amorphous HfO2 with 6.7 OH per nm², then modified (OH replaced by Cl: 3.3 per nm²), recoil ejection of Hf from the surface, kick along the outward normal to the Hf atom, which has 5 Hf-O and 2 Hf-Cl bonds to the surface and lies 3.39 Å below the highest atom, 1.19 nm² cell at 0 K, one trajectory after a recoil of 15.57 eV; r²SCAN molecular dynamics (remark: may be off, as the trajectory didn't conserve energy well; a learned potential made the glass); ΔE_pot at 494.31 fs: 10.38 eV; ΔE_pot at 556.88 fs: 11.43 eV
rearranged form of fluorinated β-Ga2O3(010), with terminal F and bridging F, recoil ejection of O from the surface, kick along the outward normal to the O atom, which has 3 O-Ga bonds to the surface and lies 1.75 Å below the highest atom, 1.37 nm² cell at 0 K, one trajectory after a recoil of 9.664 eV; r²SCAN molecular dynamics; ΔE_pot at 5.08 fs: 1.03 eV; ΔE_pot at 10.68 fs: 3.32 eV; ΔE_pot at 16.34 fs: 5.56 eV; ΔE_pot at 25.75 fs: 7.09 eV; ΔE_pot at 38.05 fs: 7.75 eV; ΔE_pot at 53.85 fs: 8.14 eV